Computed values

InPd2Cu (#225)
functional: WC
DOS near EF (about ±0.2 eV): 0.413 states/eV per atom
mean Fermi velocity ⟨vF⟩: 7.926 10⁵ m/s

MnRuNiAl (F-43m), +1.5% uniaxial strain along [001]
functional: WC
DOS near EF (about ±0.2 eV): 0.664 states/eV per atom
mean Fermi velocity ⟨vF⟩: 1.535 10⁵ m/s
spin polarization P close to the Fermi level: 71.47 %
maximum spin magnetic moment on a single atom: 3.040 Bohr magnetons

TiTaCu (P4/nmm)
functional: DFT-PBEsol
DOS near EF (about ±0.2 eV): 0.921 states/eV per atom
Hill shear modulus: 66.26 GPa
Young's modulus (Voigt–Reuss–Hill average): 174.9 GPa
elastic stiffness c11: 215.3 GPa
elastic stiffness c12: 135.2 GPa
elastic stiffness c13: 127.8 GPa

ReWS3Se (#156)
functional: r2SCAN+D3(BJ)
DOS near EF (about ±0.2 eV): 0.474 states/eV per atom

BaCaMg (I4mm), +2% biaxial strain in the (110) plane
functional: MS1
DOS near EF (about ±0.2 eV): 1.112 states/eV per atom
mean Fermi velocity ⟨vF⟩: 3.243 10⁵ m/s
strain energy: 3.244 meV per atom
average of the two in-plane principal stresses (tension taken as positive): 0.682 GPa

Al5P2As2Bi (R3m), -1% biaxial strain in the (0001) plane
functional: optB88-vdW
DOS near EF (about ±0.2 eV): 0.086 states/eV per atom
strain energy: 2.118 meV per atom
average of the two in-plane principal stresses (tension taken as positive): -1.400 GPa

YPdZn2Al (Imm2)
functional: hybrid DFT (HSE06)
DOS near EF (about ±0.2 eV): 0.443 states/eV per atom
Hill shear modulus: 25.50 GPa
Young's modulus (Voigt–Reuss–Hill average): 69.68 GPa
Poisson's ratio (Hill): 0.366
polycrystalline longitudinal elastic wave velocity vl: 4.365 km s⁻¹
isotropic aggregate VS: 2.006 km s⁻¹

Ni2TiAl (#225)
functional: SCAN+rVV10
DOS near EF (about ±0.2 eV): 0.788 states/eV per atom
mean Fermi velocity ⟨vF⟩: 3.399 10⁵ m/s

BaCo2C2 (#139)
functional: DFT-PBEsol
DOS near EF (about ±0.2 eV): 0.308 states/eV per atom
Hill shear modulus: 87.26 GPa
Young's modulus (Voigt–Reuss–Hill average): 217.5 GPa
elastic stiffness c11: 304.3 GPa
elastic stiffness c12: 124.7 GPa
elastic stiffness c13: 60.86 GPa

Cd3S2Se (Immm), at 1 GPa
functional: DFT (LDA)
DOS near EF (about ±0.2 eV): 0.198 states/eV per atom

1T-TaSe2 (P-3m1), +2% uniaxial strain along [1-100]
functional: DFT (LDA)
DOS near EF (about ±0.2 eV): 0.490 states/eV per atom
mean Fermi velocity ⟨vF⟩: 5.663 10⁵ m/s
strain energy: 3.445 meV per atom
uniaxial stress (tension positive): 2.725 GPa

CaZnSn (C2/m)
functional: DFT-PBEsol
DOS near EF (about ±0.2 eV): 0.380 states/eV per atom
Hill shear modulus: 27.38 GPa
Young's modulus (Voigt–Reuss–Hill average): 69.65 GPa
Drude plasma energy ħω_p averaged over directions: 3.526 eV
ρ0λ averaged over transport directions: 22.73 10⁻¹⁶ Ω m²
Poisson's ratio (Hill): 0.272